NTiZr<sub>2</sub>(11-20) surface [P6<sub>3</sub>/mmc], 6.3 Å film
functional: HISS
work function: 3.00 eV

NaO<sub>2</sub>Tl [P6<sub>3</sub>/mmc], lead replacing sodium, 1 in 8
functional: LDA
remark: doubtful: it includes the strain energy of another functional's geometry
substitutional energy: 1.73 eV

AsB<sub>2</sub>InP<sub>2</sub>(11-20) surface [P3m1], 3.5 Å film
functional: PBEsol
electron affinity: 4.25 eV

Cd<sub>4</sub>MgSe<sub>5</sub> [I-4]
functional: HSE06
theoretical band gap: 1.88 eV

HgMg<sub>2</sub>S<sub>3</sub> [Fdd2], gallium replacing mercury, 1 in 4
functional: PBEsol
theoretical maximum bandgap in the neighbourhood of the Fermi energy: 1.557 eV
theoretical HOMO-LUMO energy gap ΔE<sub>HL</sub>: 0.000 eV

Pd5Au2Zn2 [C2/m], neutral Zn vacancy, 36-atom cell, from the pure elements
functional: PET-OMat-S (machine-learned potential)
defect formation enthalpy ΔH<sub>f</sub>: 1.97 eV

ScIn2Hf4N7 [C2/m], Al substituting for In, 1 in 4
functional: HSE06
density of states N(E) averaged over approximately E<sub>F</sub> ± 0.4 eV: 0.126 states/eV per atom

Pt6Pd5Ga [Immm], (001) surface, 17.5 Å film
functional: r²SCAN
average nearest-neighbor distance: 2.718 Å
z<sub>max</sub> − z<sub>min</sub> of the slab's atomic positions: 15.69 Å
min. internuclear distance: 2.639 Å